First-principles data

According to GLLB-SC, rhombohedral F6 Hg1 Li2 Mg1 (R3) (+3% [0001] uniaxial strain, lateral dimensions fixed) has a computed Eg of 5.87 eV.

According to HSE, ZrVN2 (P-6) has a computed Eg of 0.00 eV.

At the HSE level, PtZrSe3Te (P3m1) shows a computed Eg of 0.00 eV.

According to BEEF-vdW, orthorhombic Cu2 Mo1 Ti1 (Imm2) (lattice parameters set to TiMoAl₂ values) has a computed Eg of 0.00 eV.

According to MN12-L, orthorhombic Cd2 Mg1 S5 Zn2 (Imm2) has a computed Eg of 2.11 eV.

According to r²SCAN, CaTiIr2Ge (I-4m2) has a computed Eg of 0.00 eV.

According to HSE, orthorhombic Ag1 Bi1 Br2 S1 (Cmcm) has a computed Eg of 1.34 eV.

At the DD-RSH-CAM+SOC level, Sc2O2S (P-3m1) shows a computed Eg of 3.84 eV.